Computed values

r2SCAN+rVV10 run on bilayer with SnS2 on top of GaSe finished: binding energy = 12.2 meV/Å², spacing = 3.51 Å, interface dipole = 0.0329 eV